{"compound": "dissociation of BHOC(CF3)(CHC(CF3)(O))* into hfac* and BH* on the Ir(211) surface", "system": "hfac: hexafluoroacetylacetonate", "method": "rev-vdW-DF2", "breaking B-O bond distance at the TS [Å]": 1.92, "abs(ν_imag) at the TS, rigid slab [cm-1]": 300, "net charge on the adsorbate at the saddle point (Bader partitioning) [e]": -0.40, "zero-point energy correction to the forward activation energy [eV]": -0.06}
{"compound": "surface reaction BO* → B* + O* on the Si-terminated MnP-type RhSi(011) surface (axes b < a < c)", "method": "rev-vdW-DF2", "breaking B-O bond distance at the TS [Å]": 2.62, "abs(ν_imag) at the TS, rigid slab [cm-1]": 90, "net charge on the adsorbate at the saddle point (Bader partitioning) [e]": -1.70, "zero-point energy correction to the forward activation energy [eV]": -0.05}
{"compound": "elementary step BH2OC(CH3)(CHC(CH3)(O))(ads) → acac(ads) + BH2(ads) on the Mo(111) surface", "system": "acac: acetylacetonate", "method": "rev-vdW-DF2", "breaking B-O bond distance at the TS [Å]": 1.92, "abs(ν_imag) at the TS, rigid slab [cm-1]": 289, "net charge on the adsorbate at the saddle point (Bader partitioning) [e]": -1.82, "zero-point energy correction to the forward activation energy [eV]": 0.02}
{"compound": "Rh(211)-mediated conversion of the BOC(CH3)(CHC(CH3)(O)) adsorbate to acetylacetonate and B adspecies", "system": "acac: acetylacetonate", "method": "rev-vdW-DF2", "breaking B-O bond distance at the TS [Å]": 2.04, "abs(ν_imag) at the TS, rigid slab [cm-1]": 206, "net charge on the adsorbate at the saddle point (Bader partitioning) [e]": -0.24, "zero-point energy correction to the forward activation energy [eV]": -0.03}
{"compound": "BO* + * → B* + O* on Si-terminated tetragonal MoSi2(112), with * a surface site", "method": "rev-vdW-DF2", "remark": "a lower path, on which other bonds change too, may exist", "breaking B-O bond distance at the TS [Å]": 2.13, "abs(ν_imag) at the TS, rigid slab [cm-1]": 291, "net charge on the adsorbate at the saddle point (Bader partitioning) [e]": -2.66, "zero-point energy correction to the forward activation energy [eV]": -0.06}
{"compound": "the reaction BO* → B* + O* on Ru/Si-terminated CsCl-type RuSi(110)", "method": "rev-vdW-DF2", "remark": "the surface itself rearranges", "breaking B-O bond distance at the TS [Å]": 2.01, "abs(ν_imag) at the TS, rigid slab [cm-1]": 302, "net charge on the adsorbate at the saddle point (Bader partitioning) [e]": -1.83, "zero-point energy correction to the forward activation energy [eV]": -0.03}
{"compound": "BO* → B* + O* on Ru(0001)", "method": "rev-vdW-DF2", "breaking B-O bond distance at the TS [Å]": 2.07, "abs(ν_imag) at the TS, rigid slab [cm-1]": 389, "net charge on the adsorbate at the saddle point (Bader partitioning) [e]": -0.63, "zero-point energy correction to the forward activation energy [eV]": -0.04}
{"compound": "BO* + * → B* + O* on Si-terminated tetragonal WSi2(112), with * a surface site", "method": "rev-vdW-DF2", "remark": "the surface itself rearranges; a lower path, on which other bonds change too, may exist; the barrier may be too low, as DFT didn't follow the whole path", "breaking B-O bond distance at the TS [Å]": 2.19, "abs(ν_imag) at the TS, rigid slab [cm-1]": 262, "net charge on the adsorbate at the saddle point (Bader partitioning) [e]": -2.58, "zero-point energy correction to the forward activation energy [eV]": -0.05}